Computed values

At the RPBE on r²SCAN geometries level, Li dissolved in HfC (Fm-3m, no. 225) (rich limits set by the pure elements or spontaneous vacancies, ignoring other compounds) (remark: the same calculation in r2SCAN missed its lab check) shows an equilibrium activation energy for diffusion by the Hf vacancy mechanism, relative to its most stable site (Hf-rich limit) of 10.99 eV and a Q (V_Hf mechanism, equilibrium, C-rich, from the most stable site) of 8.75 eV.